DFT results

Crystal & Case & Theory & Remark & Result \\
\hline
α-cristobalite SiO$_2$(101) surface with 4.9 single silanol groups per nm² & band of the bend of CH bonded to two C and Hf (the highest in wavenumber of 5 such; 2 modes per cell) at the reacting site after the step O-H* + Hf(MeCp)2Me(OMe) → O-Hf(MeCp)2(OMe)* + CH4, 1.6 nm² surface cell & rev-vdW-DF2 & such values missed their lab check in r2SCAN+rVV10; the product may have lower forms & harmonic wavenumber (intensity-weighted mean) 1220 cm-1 \\
aqueous-phase ligand substitution step [MoO$_4$]²⁻ + C$_2$H$_4$O$_3$ ⇄ [MoO$_3$(C$_2$H$_2$O$_3$)]²⁻ + H$_2$O & ligand, in any protonation state: glycolate & ωB97M-V/C-PCM//B3LYP-D4 with no outer waters & not checked against measurements, and ωB97M-V/SMD's mean absolute error on binding constants is 8.1 log units & log10 of the equilibrium constant at 25 °C 8.3 \\
β-Si$_3$N$_4$(0001) slab terminated by 6.0 NH$_2$ and 6.0 NH per square nanometer of surface & Si atom (in SiH2; bonded to 2 H, and to 2 N of the surface) of the adsorbed product of the step N-H* + N-SiH3* → (N)2SiH2* + H2 (earlier: SiH3(NiPr2) binds at N-H and loses NiPr2 as HNiPr2), 0.67 nm⁻² coverage & r2SCAN ΔSCF on r2SCAN+rVV10 geometries & its lab check passed, but had no case like this; the product may have lower forms & core-level Si 2p3/2 binding energy (from the vacuum level of the adsorbate-free surface, calibrated to one measured line) 104.69 eV; core-level Si 2p3/2 binding-energy shift (relative to the substrate's own line) 0.02 eV; initial-state part of the Si 2p3/2 shift (relative to the substrate's own line) -0.22 eV; final-state (screening) part of the Si 2p3/2 shift (relative to the substrate's own line) 0.24 eV \\
the gas-phase dissociative electron attachment e⁻ + TiCl4(SMe2) → TiCl3(SMe2) + Cl⁻ & - & PBE0-D3(BJ)//ωB97X-D3(BJ) & not checked against measurements & thermochemical threshold energy at 0 K -0.31 eV \\
a free-standing (101) film of 8 cation layers cut from polar orthorhombic (Pca21) HfO2 & polar axis c, with 4 H2O taken up on each face and 1 × (H⁺ taken off on the positive face and H⁺ added on the negative face) per 36 Å² cell & r2SCAN+rVV10 & not checked against measurements; some molecules are loosely bound and turn easily; sensitive to the arrangement of H & vacuum level at the polarization's positive face minus that at its negative face 1.59 eV; change in ionisation energy from the bare film (from the bulk band edge, mean of both faces) -1.06 eV \\
half-monolayer (2×1) phase of O in triply coordinated sites on Mo(110) & C atom (bonded to H and 2 O) of intact adsorbed HCOOH, 0.89 nm⁻² coverage & RPBE ΔSCF on r2SCAN+rVV10 geometries & at best metastable, as a reacted form is lower & core-level C 1s binding energy (from the Fermi level, calibrated to one measured line) 287.24 eV \\
Si vacancy near the SiO$_2$/Si(110) interface & d = 4.7 Å into Si from interface 1, 4 bonded Si neighbours & TASK & one site in one model; the same calculation in HSE06 missed its lab check & transition level above valence band of Si (0/-1) 0.55 eV; transition level above valence band of Si (-1/-2) 0.77 eV \\
AlCl3 adsorbed on Al-terminated Al3Ti(110) & - & detailed balance with unit sticking on optB88-vdW//rev-vdW-DF2 & the same calculation in rev-vdW-DF2 missed its lab check on binding energies & log10 of the desorption rate constant in s⁻¹ (200 °C) -4.6; log10 of the desorption rate constant in s⁻¹ (300 °C) -1.0; log10 of the desorption rate constant in s⁻¹ (400 °C) 1.5 \\
amorphous In-Ga-Zn-O (In:Ga:Zn = 2:1:1) & O atom (bonded to 2 In and 2 Zn; 2.63 Å from the defect) at an O vacancy holding one H (charge -1; as H on metal; the missing O was bonded to 3 In and 1 Zn; nearest metals In at 2.0 Å, In at 2.1 Å, Zn at 2.3 Å, In at 2.5 Å and Zn at 3.3 Å) & r²SCAN & not checked against measurements; a learned potential made the glass; it may ionize in a larger cell; metals trap two of the electrons, and in HSE06 such forms are almost never as stable as charge +1; includes a lasting rearrangement of the glass; without the cell's charged background, about 0.2 eV higher per unit of positive charge; with the core hole its sign may differ & initial-state O 1s binding-energy shift (relative to its element's mean in the defect-free film) 0.46 eV; initial-state O 1s binding-energy shift (relative to the same atom without the defect) -0.22 eV \\
β-PbF$_2$ (111) surface & reaction Pb* + 2 F* + Si(CH3)3(OCH3)(g) → Pb vacancy + PbF(OCH3)(g) + SiF(CH3)3(g) at a top Pb atom (originally bonded to 7 F), 1.35 nm² supercell & rev-vdW-DF2//r2SCAN+rVV10 & r2SCAN+rVV10 missed its lab check on which materials etch; the vacancy's form may be peculiar to r2SCAN+rVV10 & overall reaction energy per atom removed 3.21 eV \\
gaseous BCl2(StBu) & name: (tert-butanethiolato)dichloroborane & binary-encounter-Bethe (BEB) theory on Hartree-Fock orbitals with an ωB97M-V threshold & not checked against measurements & peak total electron-impact ionization cross section 21.1 Å²; electron energy at the peak of the ionization cross section 72 eV \\
wurtzite ZnO with uncompensated vacancies on 6.25% of the O sites & stress-free, Zn48O45 cell & r2SCAN+rVV10 & the same calculation in HSE06 missed its lab check & calculated band gap (counting any defect levels) 2.19 eV \\